{"compound": "cubic NbP", "space_group": "#225", "method": "DFT-LDA", "remark": "doubtful: it includes the strain energy of another functional's geometry", "ΔE relative to I41md [meV atom⁻¹]": 406.1}
{"compound": "anti-NiAs-type NbN", "method": "rSCAN", "remark": "doubtful: it includes the strain energy of another functional's geometry", "ΔE relative to I41md [meV atom⁻¹]": 165.8}
{"compound": "hexagonal TaAs", "space_group": "#186", "method": "PW91", "remark": "doubtful: it includes the strain energy of another functional's geometry", "ΔE relative to I41md [meV atom⁻¹]": 763.1}